First-principles data

We ran r2SCAN+rVV10//rev-vdW-DF2 on the dissociation of adsorbed MoO(N(CH3)2) into adsorbed MoO and adsorbed N(CH3)2 on Mo(110) (remark: the same calculation in rev-vdW-DF2 missed its lab check; no saddle, as the path falls straight to the products) and found that its ΔE_max of the proposed path vs. adsorbed reactant is 0.51 eV.